First-principles data

Ir4Mn (#12) was studied in PBEsol+SOC, where its magnetic moment equals 0.00 μB per atom. Within DFT (r2SCAN), Mn6CN2 (#162) (pressurized to 10 GPa) is found to have a magnetic moment of 1.59 μB per atom. MnCdGe2As4 (I-4) was studied in DFT (PBEsol), where its magnetic moment equals 0.60 μB per atom. Within DFT (PBEsol), Sc4TaNbCo6 (#139) is found to have a magnetic moment of 0.27 μB per atom.